DFT results

Task: estimate the Boltzmann equation in PET-MAD, on a structure that the potential relaxed and DFT didn't result for sodium cuprate(III) (NaCuO2) (Cmcm, No. 63) (temperature: 300).
Answer: share of the heat-carrying phonons' scattering that is by four-phonon collisions at 300 K by the Boltzmann equation in a learned potential 16.0 %, lattice thermal conductivity along a at 300 K by the Boltzmann equation in a learned potential 25.62 W/(m K), lattice thermal conductivity along b at 300 K by the Boltzmann equation in a learned potential 3.06 W/(m K) and lattice thermal conductivity along c at 300 K by the Boltzmann equation in a learned potential 3.90 W/(m K)

Task: estimate the Boltzmann equation in PET-MAD, on a structure that the potential relaxed and DFT didn't result for indium(III) bromide (InBr3) (P6_322, No. 182) (temperature: 300).
Answer: share of the heat-carrying phonons' scattering that is by four-phonon collisions at 300 K by the Boltzmann equation in a learned potential 10.9 %, free path beyond which half of the heat is carried at 300 K by the Boltzmann equation in a learned potential 24.6 nm, lattice thermal conductivity along a at 300 K by the Boltzmann equation in a learned potential 0.64 W/(m K), lattice thermal conductivity along b at 300 K by the Boltzmann equation in a learned potential 0.64 W/(m K) and lattice thermal conductivity along c at 300 K by the Boltzmann equation in a learned potential 0.70 W/(m K)

Task: estimate the Boltzmann equation in PET-OMat, on a structure that the potential relaxed and DFT didn't result for the magnesium nickel oxide Mg7NiO8 (P4/mmm, No. 123) (temperature: 300, grain: 20).
Answer: share of the heat-carrying phonons' scattering that is by four-phonon collisions at 300 K by the Boltzmann equation in a learned potential 7.3 %, free path beyond which half of the heat is carried at 300 K by the Boltzmann equation in a learned potential 34.1 nm, lattice thermal conductivity along a at 300 K by the Boltzmann equation in a learned potential 24.29 W/(m K), lattice thermal conductivity along b at 300 K by the Boltzmann equation in a learned potential 24.29 W/(m K), lattice thermal conductivity along c at 300 K by the Boltzmann equation in a learned potential 22.31 W/(m K) and mean lattice thermal conductivity in grains of 20 nm at 300 K by the Boltzmann equation in a learned potential 9.75 W/(m K)

Task: estimate the Boltzmann equation in PET-MAD, on a structure that the potential relaxed and DFT didn't result for YIn5N6 (P3m1) (temperature: 300, grain: 50).
Answer: share of the heat-carrying phonons' scattering that is by four-phonon collisions at 300 K by the Boltzmann equation in a learned potential 6.0 %, free path beyond which half of the heat is carried at 300 K by the Boltzmann equation in a learned potential 188.9 nm, lattice thermal conductivity along a at 300 K by the Boltzmann equation in a learned potential 28.82 W/(m K), lattice thermal conductivity along b at 300 K by the Boltzmann equation in a learned potential 28.82 W/(m K), lattice thermal conductivity along c at 300 K by the Boltzmann equation in a learned potential 32.81 W/(m K) and mean lattice thermal conductivity in grains of 50 nm at 300 K by the Boltzmann equation in a learned potential 8.85 W/(m K)

Task: estimate the Boltzmann equation in PET-MAD, on a structure that the potential relaxed and DFT didn't result for YZr6Ni7In3Bi4 (R3) (temperature: 300).
Answer: share of the heat-carrying phonons' scattering that is by four-phonon collisions at 300 K by the Boltzmann equation in a learned potential 3.2 %, free path beyond which half of the heat is carried at 300 K by the Boltzmann equation in a learned potential 72.7 nm, lattice thermal conductivity along a at 300 K by the Boltzmann equation in a learned potential 5.25 W/(m K), lattice thermal conductivity along b at 300 K by the Boltzmann equation in a learned potential 5.25 W/(m K) and lattice thermal conductivity along c at 300 K by the Boltzmann equation in a learned potential 5.52 W/(m K)

Task: estimate the Boltzmann equation in PET-OMat, on a structure that the potential relaxed and DFT didn't result for the calcium gadolinium thorium arsenide CaGd2ThAs4 (P2/c, No. 13) (temperature: 300).
Answer: share of the heat-carrying phonons' scattering that is by four-phonon collisions at 300 K by the Boltzmann equation in a learned potential 6.1 %, free path beyond which half of the heat is carried at 300 K by the Boltzmann equation in a learned potential 61.8 nm, lattice thermal conductivity along a at 300 K by the Boltzmann equation in a learned potential 5.64 W/(m K), lattice thermal conductivity along b at 300 K by the Boltzmann equation in a learned potential 6.21 W/(m K) and lattice thermal conductivity along c at 300 K by the Boltzmann equation in a learned potential 6.26 W/(m K)

Q: What does Boltzmann equation in PET-MAD, on a structure that the potential relaxed and DFT didn't give for BeGeB22As24 (Pmm2) (temperature: 300)?
A: The share of the heat-carrying phonons' scattering that is by four-phonon collisions at 300 K by the Boltzmann equation in a learned potential is 14.6 %, the free path beyond which half of the heat is carried at 300 K by the Boltzmann equation in a learned potential is 354.9 nm, the lattice thermal conductivity along a at 300 K by the Boltzmann equation in a learned potential is 223.73 W/(m K), the lattice thermal conductivity along b at 300 K by the Boltzmann equation in a learned potential is 154.03 W/(m K) and the lattice thermal conductivity along c at 300 K by the Boltzmann equation in a learned potential is 123.95 W/(m K).

Task: estimate the Boltzmann equation in PET-OMat, on a structure that the potential relaxed and DFT didn't result for the sodium lead nickel oxide Na2PbNiO4 (I-42d, No. 122) (temperature: 300).
Answer: share of the heat-carrying phonons' scattering that is by four-phonon collisions at 300 K by the Boltzmann equation in a learned potential 3.6 %, free path beyond which half of the heat is carried at 300 K by the Boltzmann equation in a learned potential 83.7 nm, lattice thermal conductivity along a at 300 K by the Boltzmann equation in a learned potential 3.56 W/(m K), lattice thermal conductivity along b at 300 K by the Boltzmann equation in a learned potential 3.56 W/(m K) and lattice thermal conductivity along c at 300 K by the Boltzmann equation in a learned potential 3.46 W/(m K)

Q: What does Boltzmann equation in PET-MAD, on a structure that the potential relaxed and DFT didn't give for the iron osmium aluminum silicide Fe7Os2Al6Si9 (P-1, No. 2) (temperature: 300)?
A: The share of the heat-carrying phonons' scattering that is by four-phonon collisions at 300 K by the Boltzmann equation in a learned potential is 3.0 %, the free path beyond which half of the heat is carried at 300 K by the Boltzmann equation in a learned potential is 48.1 nm, the lattice thermal conductivity along a at 300 K by the Boltzmann equation in a learned potential is 7.00 W/(m K), the lattice thermal conductivity along b at 300 K by the Boltzmann equation in a learned potential is 6.43 W/(m K) and the lattice thermal conductivity along c at 300 K by the Boltzmann equation in a learned potential is 6.36 W/(m K).

Q: What does Boltzmann equation in PET-MAD, on a structure that the potential relaxed and DFT didn't give for the lanthanum tungsten boride LaWB4 (Pbam, No. 55) (temperature: 300)?
A: The share of the heat-carrying phonons' scattering that is by four-phonon collisions at 300 K by the Boltzmann equation in a learned potential is 3.6 %, the free path beyond which half of the heat is carried at 300 K by the Boltzmann equation in a learned potential is 189.9 nm, the lattice thermal conductivity along a at 300 K by the Boltzmann equation in a learned potential is 28.21 W/(m K), the lattice thermal conductivity along b at 300 K by the Boltzmann equation in a learned potential is 24.61 W/(m K) and the lattice thermal conductivity along c at 300 K by the Boltzmann equation in a learned potential is 40.80 W/(m K).

Q: What does Boltzmann equation in PET-MAD, on a structure that the potential relaxed and DFT didn't give for the sodium cadmium indium oxide NaCd2InO4 (C222_1, No. 20) (temperature: 300)?
A: The share of the heat-carrying phonons' scattering that is by four-phonon collisions at 300 K by the Boltzmann equation in a learned potential is 5.2 %, the free path beyond which half of the heat is carried at 300 K by the Boltzmann equation in a learned potential is 93.8 nm, the lattice thermal conductivity along a at 300 K by the Boltzmann equation in a learned potential is 4.33 W/(m K), the lattice thermal conductivity along b at 300 K by the Boltzmann equation in a learned potential is 3.64 W/(m K) and the lattice thermal conductivity along c at 300 K by the Boltzmann equation in a learned potential is 5.14 W/(m K).

Q: What does Boltzmann equation in PET-MAD, on a structure that the potential relaxed and DFT didn't give for Ga2AlN3 (P3m1) (temperature: 300)?
A: The share of the heat-carrying phonons' scattering that is by four-phonon collisions at 300 K by the Boltzmann equation in a learned potential is 3.2 %, the free path beyond which half of the heat is carried at 300 K by the Boltzmann equation in a learned potential is 191.9 nm, the lattice thermal conductivity along a at 300 K by the Boltzmann equation in a learned potential is 141.31 W/(m K), the lattice thermal conductivity along b at 300 K by the Boltzmann equation in a learned potential is 141.31 W/(m K) and the lattice thermal conductivity along c at 300 K by the Boltzmann equation in a learned potential is 80.70 W/(m K).